{"compound": "bare GaN(10-10)", "system": "surface Ga atom (bonded to 3 N, and to Cl of the adsorbate; 0.2 Å below the adsorbate-free surface's top heavy atom; one of 2 alike) beside reacted SiCl4 (split into Cl3Si (on Ga and N) and Cl (on Ga)), coverage 1.01 per nm²", "method": "HSE06 ΔSCF on r2SCAN+rVV10 geometries", "remark": "its lab check passed, but had no case like this; other products may be lower", "core-level Ga 2p3/2 binding-energy shift (relative to the substrate's own line) [eV]": 0.46}
{"compound": "monoclinic HfO2", "space_group": "P21/c", "system": "C on O's site next to Lu on Hf's site, charge 0, spin 1/2, on the O site with 3 Hf at a mean 2.08 Å, about C1 symmetry, nucleus: Hf with 7 O at 2.04 to 2.24 Å, 3.14 Å from the atom with the most spin", "method": "r2SCAN on HSE06 geometries", "net spin on the atom (in its Voronoi cell) [electrons]": 0.011}